compound & case & theory & remark & result \\
\hline
pristine InP (110) facet & surface P atom (bonded to 3 In, and to Ga of the adsorbate; 0.3 Å below the adsorbate-free surface's top heavy atom) beside reacted GaMe3 (split into C2H6Ga (on P) and CH3 (on In)), surface coverage 0.68 nm⁻² & r2SCAN on r2SCAN+rVV10 geometries & other products may be lower & Q_Bader of P (ground state) -0.95 e; Bader charge of P with the core hole (hole charge included) -0.95 e \\
the reaction CH2CHCHC* → CHCHCHC* + H* on Si-terminated tetragonal WSi2(112) & - & rev-vdW-DF2 & not checked against measurements; the surface itself rearranges & reaction energy with each species adsorbed separately 0.26 eV \\